Within RPBE//r²SCAN+rVV10, the reaction Si2H6(g) + Cl* → SiH3* + SiH3Cl(g) (exchange with a surface group; the two bonds swap partners) at a surface Ge atom next to Si on Cl-covered Si(001)-2×1 (2.36 nm² cell) (remark: not checked against measurements) is found to have a pre-reaction adsorption energy, negative when bound of 0.16 eV, a net reaction energy including product desorption, from separated reactants to separated products of -0.46 eV and a ΔE_rxn from the separated reactants to the adsorbed products, prior to desorption of 0.72 eV. The reaction SiCl2(g) + H* → SiHCl2* (insertion in a surface bond) at a surface Si atom on H-passivated Si(111) (A = 1.15 nm² per surface cell) was studied in ωB97M-V//r²SCAN+rVV10 (remark: not checked against measurements), where its pre-reaction adsorption energy, negative when bound equals -0.29 eV and its reaction energy relative to the separated reactants equals -1.72 eV. The reaction O-GaMe2* + NH2 → O-GaMe(CH2)* + NH3 (hydrogen abstraction by a radical; following O-H* + GaMe3 → O-GaMe2* + CH4; the grafted Ga is bonded to one O and one OH of the surface) on OH-terminated α-cristobalite SiO2(101) with 4.9 OH nm⁻² as single silanols (in-plane supercell area of 1.63 nm²) was studied in r²SCAN+rVV10 (remark: not checked against measurements; no other adsorption site was searched), where its reactant Ead (negative for exothermic adsorption) equals -0.55 eV. The reaction AsH3(g) → AsH2* + H* (dissociative adsorption; AsH2 goes to the Ga atom and H to the P atom) at the two atoms of one dimer (bare Ga and bare P) on clean GaP(001)-(2×4) in the mixed-dimer model (A = 2.36 nm² per surface cell) was studied in r²SCAN+rVV10 (remark: not checked against measurements), where its pre-reaction adsorption energy, negative when bound equals -0.56 eV and its reaction energy relative to the separated reactants equals -1.14 eV. Within rev-vdW-DF2//r²SCAN+rVV10, the reaction SiH2Cl2(g) + H* → SiH2Cl* + HCl(g) (exchange with a surface group; the two bonds swap partners) at a surface Si atom at a step's edge on H-covered 4H-SiC(000-1) with bilayer steps (2.62 nm² cell) (remark: not checked against measurements) is found to have a pre-reaction adsorption energy, negative when bound of -0.36 eV, a net reaction energy including product desorption, from separated reactants to separated products of 0.82 eV, a ΔE_rxn from the separated reactants to the adsorbed products, prior to desorption of 0.59 eV and an E_des of the gaseous product of 0.23 eV.